First-principles data

the gas-phase dissociation Pd(acac)2 → Pd(acac) + acac (acac: acetylacetonato) was studied in B2GP-PLYP-D3(BJ)//ωB97X-D3(BJ) (remark: not checked against measurements), where its 0 K bond dissociation energy equals 3.60 eV.

Within PBE0-D3(BJ)//ωB97X-D3(BJ), the gas-phase dissociation TaO(OMe) → Ta(OMe) + O (remark: not checked against measurements) is found to have a 0 K bond dissociation energy of 8.07 eV.

Within ωB97M-V//ωB97X-D3(BJ), the gas-phase dissociation Mo(EtCp) → Mo + EtCp (remark: not checked against measurements) is found to have a 0 K bond dissociation energy of 2.25 eV.

the gas-phase dissociation ScCl2(NHMe) → ScCl2 + NHMe was studied in B2GP-PLYP-D3(BJ)//ωB97X-D3(BJ) (remark: not checked against measurements), where its 0 K bond dissociation energy equals 4.29 eV.

the gas-phase dissociation SiH(NHtBu)2 → Si(NHtBu)2 + H was studied in ωB97M-V//ωB97X-D3(BJ) (remark: not checked against measurements), where its 0 K bond dissociation energy equals 1.59 eV.

the gas-phase dissociation NEt3 → CH3CH2N(CH2CH2)CH2CH3 + H (parent molecule: triethylamine) was studied in PBE0-D3(BJ)//ωB97X-D3(BJ) (remark: not checked against measurements), where its 0 K bond dissociation energy equals 4.12 eV.

Within ωB97M-V//ωB97X-D3(BJ), the gas-phase dissociation RhCp(CO)(SMe2) → Rh(CO)(SMe2) + Cp (remark: not checked against measurements) is found to have a 0 K bond dissociation energy of 3.24 eV.

the dissociation of COCl2 into CCl2 and O in the gas phase was studied in B2GP-PLYP-D3(BJ)//ωB97X-D3(BJ) (remark: not checked against measurements), where its 0 K bond dissociation energy equals 7.19 eV.

Within ωB97M-V//ωB97X-D3(BJ), the dissociation of RhH(CO)4 into Rh(CO)4 and H in the gas phase (remark: not checked against measurements) is found to have a 0 K bond dissociation energy of 2.90 eV.

Within r2SCAN-D4//ωB97X-D3(BJ), the gas-phase dissociation BF3(NCMe) → BF2(NCMe) + F (NCMe: acetonitrile) (remark: not checked against measurements) is found to have a 0 K bond dissociation energy of 5.65 eV.

bond scission in a free W(CO)4(NH3) molecule to form W(CO)3(NH3) and CO was studied in B2GP-PLYP-D3(BJ)//ωB97X-D3(BJ) (remark: not checked against measurements), where its 0 K bond dissociation energy equals 1.91 eV.

bond scission in a free NH2OH molecule to form NH2 and OH (parent molecule: hydroxylamine) was studied in ωB97M-V//ωB97X-D3(BJ) (remark: not checked against measurements), where its 0 K bond dissociation energy equals 2.68 eV.

the gas-phase dissociation SeHPh → SeH + Ph was studied in CCSD(T)//ωB97X-D3(BJ) (remark: not checked against measurements), where its 0 K bond dissociation energy equals 3.18 eV.

Within ωB97M-V//ωB97X-D3(BJ), the gas-phase dissociation CH2C≡CH → CHCCH + H (parent molecule: propargyl radical) (remark: not checked against measurements) is found to have a 0 K bond dissociation energy of 4.07 eV.

bond scission in a free GeCl3(NH2) molecule to form GeCl3 and NH2 was studied in ωB97M-V//ωB97X-D3(BJ) (remark: not checked against measurements), where its 0 K bond dissociation energy equals 3.54 eV.

Within CCSD(T)//ωB97X-D3(BJ), the dissociation of CH3CHF into C2H3F and H in the gas phase (parent molecule: 1-fluoroethyl radical) (remark: not checked against measurements) is found to have a 0 K bond dissociation energy of 1.50 eV.

the gas-phase dissociation PtCp(OH) → Pt(OH) + Cp was studied in r2SCAN-D4//ωB97X-D3(BJ) (remark: not checked against measurements), where its 0 K bond dissociation energy equals 3.41 eV.

Within ωB97M-V//ωB97X-D3(BJ), bond scission in a free Ti(GeH3)Cl3 molecule to form TiCl3 and GeH3 (remark: not checked against measurements) is found to have a 0 K bond dissociation energy of 1.46 eV.

the dissociation of RhH(PF3)4 into Rh(PF3)4 and H in the gas phase was studied in r2SCAN-D4//ωB97X-D3(BJ) (remark: not checked against measurements), where its 0 K bond dissociation energy equals 3.12 eV.

the gas-phase dissociation WOCl4(NCMe) → WCl4(NCMe) + O (NCMe: acetonitrile) was studied in B2GP-PLYP-D3(BJ)//ωB97X-D3(BJ) (remark: not checked against measurements), where its 0 K bond dissociation energy equals 6.10 eV.

Within r2SCAN-D4//ωB97X-D3(BJ), the gas-phase dissociation Al2Me6 → AlMe3 + AlMe3 (remark: not checked against measurements) is found to have a 0 K bond dissociation energy of 0.97 eV.

the gas-phase dissociation Si(OH)(OEt)3 → Si(OH)(OEt)2 + OEt was studied in PBE0-D3(BJ)//ωB97X-D3(BJ) (remark: not checked against measurements; a structure keeps a stray imaginary mode), where its 0 K bond dissociation energy equals 5.00 eV.

the gas-phase dissociation InMe3(C2H4) → InMe3 + C2H4 was studied in ωB97M-V//ωB97X-D3(BJ) (remark: not checked against measurements), where its 0 K bond dissociation energy equals 0.27 eV.

Within ωB97M-V//ωB97X-D3(BJ), the dissociation of VO2Br into VOBr and O in the gas phase (remark: not checked against measurements; unsure, as CCSD(T) disagrees) is found to have a 0 K bond dissociation energy of 4.91 eV.